DFT results

PET-OMAD-S (machine-learned potential) run on NbTaIr6 [No. 187] finished: volume = 14.6 Å³ per atom
PET-OMat-S (machine-learned potential) run on Ru4Cu3Ag2 [No. 44] finished: shear modulus (Hill average) = 41.54 GPa, Young's modulus (Hill average) = 114.3 GPa, Poisson's ratio (Hill average) = 0.376, longitudinal speed of sound in a polycrystal = 4.439 km/s, transverse speed of sound in a polycrystal = 1.977 km/s, elastic Debye temperature = 275.1 K